Calculated properties

With SOGGA, we obtain for Ba2Zn2Sn in C2/c an electronic density of states near the Fermi level (within about 0.2 eV) of 0.671 states/eV per atom.